According to DFT (r2SCAN), Tm5Co4Ge10 (P4/mbm) has a V_zz at the Co nucleus of 3.22 ×10²¹ V/m², a η_Q(Co) of 0.56, an absolute value of the nuclear quadrupole coupling constant of cobalt of 32.7 MHz and a highest-frequency Co NQR line of 6.77 MHz. According to r²SCAN+rVV10, Rb2Mg3SiAs4 (C222) has an energy offset between the first and second valence bands of 0.22 eV. According to DFT (r2SCAN), Y2PtAl6 (P-3m1) has a calculated band gap of 0.00 eV. According to DFT (r2SCAN), KPtSn3 (I4mm) has an atomic volume of 26.9 Å3/atom. At the DFT (r2SCAN) level, Li4SnIrO6 (C2) shows an average Bader volume of Li of 3.1 Å3, an average Bader volume of Sn of 9.8 Å3, an average Bader volume of Ir of 12.2 Å3 and an average Bader volume of O of 13.6 Å3. According to DFT (r2SCAN), BaSrHfZrO6 (P21) has an O 2p electron count per atom (filled states) of 5.1 and a normalized first moment of the occupied O 2p projected density of states about the VBM of -1.65 eV. According to DFT (r2SCAN), Ag4Ga2Al (P-1) has a formation enthalpy of 0.03 eV/atom. At the r²SCAN+rVV10 level, BaPdZrTe3 (P2_1/m) shows a plasma frequency of 0.84 eV, a r.m.s. Fermi speed of 2.54 ×10⁵ m/s, a ρ·λ of 193 ×10⁻¹⁶ Ω m², a min. plasma freq. of 0.53 eV, a maximum plasma frequency of 1.12 eV and an electrical resistivity times electron mean free path (ρ·λ) for transport along the best axis of 117 ×10⁻¹⁶ Ω m². According to DFT (r2SCAN), CrMn3Ga2C2 (P3m1) has an atomic volume of 11.4 Å3/atom. At the r²SCAN + SOC level, Ti5NbIn4 (P4/mmm) shows a magnetocrystalline anisotropy constant of 0.49 MJ/m³, an E_MCA of 0.19 meV per magnetic atom and a spin part of the magnetisation of 0.08 T. At the r²SCAN shifted to the HSE06 gap level, ScInO3 (P6_3/mmc) shows a direct absorption edge (α = 1 μm⁻¹) of 3.98 eV, a calculated onset–gap separation (E_onset − E_gap) of 0.05 eV, a direct absorption edge (α = 10 μm⁻¹) of 5.06 eV, a coefficient of direct absorption for 589 nm light of 0.00 per μm and an ideal solar conversion efficiency of a 0.5 micron thick PV cell without phonon-assisted absorption of 0.0 %. At the DFT (r2SCAN) level, ZnIn9Bi2 (P4/mmm) shows a product of resistivity and electron mean free path along the least favourable axis of 26.2 ×10⁻¹⁶ Ω m².